Al(CH3)Cl2* dissociation into AlCl2* and CH3* on the Al/Ni-terminated NiAl(110) surface by RPBE//rev-vdW-DF2 (remark: this method puts whole depositions too far uphill) => reaction energy (each species adsorbed separately) 0.55 eV
amorphous SiO2 surface with an OH density of 4.1 nm⁻², reaction O-H* + Hf(NEtMe)4 → O-Hf(NEtMe)3* + HNEtMe (Hf(NEtMe)4 = tetrakis(ethylmethylamido)hafnium) at a full inhibitor layer of acetic acid (bound by AcOH + OH* → C2H3O2* + H2O; 3.4 per nm²), 1.45 nm² cell by HSE06-D3(BJ)//r2SCAN+rVV10 (remark: not checked against measurements; one patch of a glass that a learned potential made; the slab has a lower form) => reaction energy (from the separated reactants to the adsorbed products) -0.91 eV, reaction energy (from the separated reactants to the separated products) -1.02 eV
elementary step HCO* → CO* + H* at the Al/Co-terminated (110) surface of CoAl by r2SCAN+rVV10//rev-vdW-DF2 (remark: not checked against measurements; the slab's lower magnetic state isn't used) => reaction energy (each species adsorbed separately) -1.18 eV
BC(a) → B(a) + C(a) bond-breaking step on the Ir(211) slab by rev-vdW-DF2 (remark: not checked against measurements) => reaction energy (each species adsorbed separately) -0.31 eV
SiN(CH3)2* + H* → HN(CH3)2* + Si* on an Si-terminated Mo5Si3(110) slab by RPBE//rev-vdW-DF2 (remark: not checked against measurements) => reaction energy (each species adsorbed separately) 1.00 eV
Co(0001) whose terrace holds 7.1 Cl atoms per nm², etch step *CoCl2 + *Cl → CoCl3(g) (the Co is an adatom, and takes Cl from the terrace), 0.84 nm² cell by r2SCAN+rVV10 (remark: not checked against measurements) => reaction energy (to the adsorbed products, before desorption) -0.17 eV, reaction energy (to the adsorbed product in its lowest form found) -0.49 eV
decomposition of CO* into C* and O* over Ru(0001) with a pre-existing adlayer of 9.8 CO/nm², 1.02 nm² cell by RPBE//rev-vdW-DF2 (remark: not checked against measurements) => reaction energy (each species adsorbed separately) 0.82 eV
reaction Ru(cyclo[CH2CHCHCHCHCH])(C6H6)* → Ru(C6H6)* + cyclo[CH2CHCHCHCHCH]* on Ru/Si-terminated CsCl-type RuSi(110) by rev-vdW-DF2 (remark: this method puts whole depositions too far uphill) => reaction energy (each species adsorbed separately) -1.20 eV